r²SCAN+U+rVV10 predicts that Co2Cl5 (C2/m) (remark: the magnetic order is undecided) has a max. atomic moment of 2.63 μ_B, a volume magnetization μ_0M of 0.00 T and an energy of the lowest non-ferromagnetic order relative to the ferromagnetic state of 0.0 meV per magnetic atom.